Experimentally, SnSe (Pnma) has a formation enthalpy of -94.1 kJ/mol (298 K).
Q: What does GGA-PBE give for NaCl-type SnSe (remark: doubtful: it includes the strain energy of another functional's geometry)?
A: The energy of formation is -0.4 eV/atom.

Task: estimate the GGA-PBEsol result for the (110) L10 FeNi surface [P4/mmm] (10.7 Å thick film) (remark: doubtful: the k-mesh, or the interpolation on it, may be too coarse).
Answer: density of states within about 0.2 eV of the Fermi level 0.969 states/eV per atom and spin polarisation near the Fermi level -52.92 %

Task: estimate the GGA-PBE result for RuTaN [P4/nmm].
Answer: lattice constant a 3.024 Å, lattice constant c 7.980 Å, density 13.48 g/cm³, mean distance to the nearest neighbour 2.141 Å and shortest distance between two atoms 2.127 Å

Task: estimate the GGA-PBE result for the (100) AlAgLi2N2 surface [Pmn2_1] (9.7 Å thick film) (remark: doubtful: the cells may differ in a second way, such as a distortion that only some of them made, so their differences needn't come from the stated change).
Answer: electron affinity 1.9 eV